{"compound": "a-Al2O3 on a-InGaZnO4", "system": "O atom (bonded to 1 Ga at 1.81 Å, 1 In at 2.06 Å and 1 Zn at 2.08 Å; 4.4 Å from the defect's centre; 4.9 Å into the amorphous InGaZnO4 from the interface) at a Ga vacancy with added 2 H (charge +1; 2.0 Å into the amorphous InGaZnO4 from the interface) in a stack", "method": "HSE06 ΔSCF", "remark": "atoms' shifts narrowly missed their lab check; one small model of the interface; includes a wider rearrangement of the stack", "defect-induced shift in the O 1s binding energy of the same atom [eV]": 0.20}
{"compound": "single W adatom on monolayer h-BN under 3% of biaxial tension", "method": "transition-state theory on r²SCAN+rVV10", "remark": "this method missed its lab check on barriers; functionals disagree on its spin; the prefactor is assumed, and may be tenfold off; only a scale, as the barrier is under 3 kT", "hop frequency per pathway in the easiest direction at 25 °C [s⁻¹]": 4.6e+12, "hop frequency per pathway in the easiest direction at 100 °C [s⁻¹]": 6.1e+12, "hop frequency per pathway in the easiest direction at 250 °C [s⁻¹]": 9.1e+12, "hop frequency per pathway in the easiest direction at 400 °C [s⁻¹]": 1.2e+13}